Simulation summary

crystal  symmetry  case  method  remark  result  measured
CaAg2In  Fm-3m  -  r²SCAN  -  DOS near EF (about ±0.2 eV) 0.411 states/eV per atom; isotropically averaged Drude plasma energy 6.372 eV; orientationally averaged ρλ figure of merit 11.57 10⁻¹⁶ Ω m²  -
BaRh2Sn  R-3m  -  GGA-PBEsol  -  DOS near EF (about ±0.2 eV) 0.721 states/eV per atom; average Fermi velocity 4.089 10⁵ m/s; isotropically averaged Drude plasma energy 4.339 eV; free-carrier plasma energy in the ab plane 5.209 eV; unscreened plasma frequency along c 1.488 eV; orientationally averaged ρλ figure of merit 13.61 10⁻¹⁶ Ω m²  -
Ti6AgSn2  P-62m  -  r²SCAN  -  DOS near EF (about ±0.2 eV) 0.954 states/eV per atom  -
SrYGa  I4/mmm  -  HSE  -  DOS near EF (about ±0.2 eV) 0.154 states/eV per atom  -
Pd2AgZn  Fm-3m  at 16 GPa  GGA-PBEsol  -  DOS near EF (about ±0.2 eV) 0.171 states/eV per atom; average Fermi velocity 10.23 10⁵ m/s  -
Ta3In  P4/mmm  under biaxial strain of +2.4% in the (100) plane, other dimensions fixed  mBEEF  -  DOS near EF (about ±0.2 eV) 0.533 states/eV per atom; average Fermi velocity 3.619 10⁵ m/s; strain energy per atom 21.40 meV atom⁻¹; ⟨σ∥⟩ (tension positive) 7.678 GPa  -
ZrAuSn2  P4/mmm  lattice fixed to that of ZrAuGe2  HSE  -  DOS near EF (about ±0.2 eV) 0.337 states/eV per atom  -
SrMgZnSi2  I-4m2  -  HSE12s  -  DOS near EF (about ±0.2 eV) 0.139 states/eV per atom; VRH shear modulus G 46.23 GPa; Hill-averaged Young's modulus 110.6 GPa; elastic tensor component C11 123.2 GPa; elastic tensor component C12 25.48 GPa; elastic tensor component C13 31.01 GPa  -
Nb5Pd  Cmmm  under biaxial strain of +2% in the (010) plane, other dimensions fixed  DFT-LDA  -  DOS near EF (about ±0.2 eV) 0.931 states/eV per atom  -
cobalt mononitride  F-43m  external pressure of 3 GPa  r²SCAN  -  DOS near EF (about ±0.2 eV) 0.710 states/eV per atom; average Fermi velocity 5.015 10⁵ m/s  -
Cu2Ag3  C2/m  -  SOGGA  -  DOS near EF (about ±0.2 eV) 0.283 states/eV per atom  -
IrRhCdIn  F-43m  -  HSE  -  DOS near EF (about ±0.2 eV) 0.261 states/eV per atom; average Fermi velocity 9.097 10⁵ m/s; VRH shear modulus G 77.29 GPa; Hill-averaged Young's modulus 202.6 GPa; elastic tensor component C11 243.1 GPa; elastic tensor component C12 145.8 GPa  -
TiMoN  P4/nmm  -  MS-B86bl  -  DOS near EF (about ±0.2 eV) 0.570 states/eV per atom  -
Ca2O2Cl3  C2/m  -2% uniaxial deformation along [100]  MN15-L  -  DOS near EF (about ±0.2 eV) 0.583 states/eV per atom  -
TaRh  Pnma  -  OFR2  -  DOS near EF (about ±0.2 eV) 0.514 states/eV per atom  -
TiNbO4  Cmmm  -  HSE  doubtful: the run may have ended in a false, metastable or unconverged electronic or spin state  DOS near EF (about ±0.2 eV) 0.315 states/eV per atom  -
L12 VPt3  -  +3% uniaxial deformation along [001]  r2SCAN+SOC  -  DOS near EF (about ±0.2 eV) 0.946 states/eV per atom; maximum local spin moment 1.695 μ_B; maximum absolute site-resolved orbital moment m_orb 0.045 μ_B  unstrained VPt3 (phase not stated): ordered moment = 1 μB (for V, 1.7 K, atomically ordered)
Hf2CuIr  Fm-3m  -  r²SCAN  -  DOS near EF (about ±0.2 eV) 0.609 states/eV per atom  -
NbMoRuC  P-6m2  -  HSE  -  DOS near EF (about ±0.2 eV) 0.470 states/eV per atom  -
Cu2NiPt  P4/mmm  -  LDA (VWN)  doubtful: the average over energy may be far from the value at the Fermi level itself, and can even change the other way  DOS near EF (about ±0.2 eV) 1.256 states/eV per atom  -
WAl3  P4/mmm  -  BEEF-vdW  doubtful  DOS near EF (about ±0.2 eV) 0.500 states/eV per atom; average Fermi velocity 5.682 10⁵ m/s  -
Ta2Se  P4/nmm  +3% biaxial strain in the (001) plane  r2SCAN+D3(BJ)  -  DOS near EF (about ±0.2 eV) 0.503 states/eV per atom; strain energy per atom 36.08 meV atom⁻¹; ⟨σ∥⟩ (tension positive) 10.09 GPa  -
Nb3Pd  Pm-3n  -  WC  -  DOS near EF (about ±0.2 eV) 1.199 states/eV per atom  -
Mo2Al  Cmcm  -  GGA-PBEsol  -  DOS near EF (about ±0.2 eV) 0.562 states/eV per atom; VRH shear modulus G 79.28 GPa; Hill-averaged Young's modulus 211.5 GPa; isotropically averaged Drude plasma energy 5.247 eV; orientationally averaged ρλ figure of merit 10.74 10⁻¹⁶ Ω m²; VRH Poisson's ratio 0.334  -